DFT results

PET-OMat-S (machine-learned potential) gives NiPt (space group R3̄m) a V/N of 13.5 Å³ per atom. HSE06@PBE predicts that Al₂LaLuO₆ (space group R32) has a computed band-gap energy of 7.34 eV.